[LAK on r²SCAN geometries] amorphous InGaZnO₄ quenched at 3 K/ps, O atom (bonded to 3 Ga; 2.80 Å from the defect) at an O vacancy holding one H (charge +1; as H on metal; the missing O was bonded to 2 Ga and 2 Zn; nearest metals Zn at 1.6 Å, Zn at 2.2 Å, Ga at 2.3 Å, Ga at 2.6 Å and Ga at 3.5 Å) (remark: such values missed their lab check; a learned potential made the glass): ¹⁷O quadrupole coupling constant (C_Q) = 5.72 MHz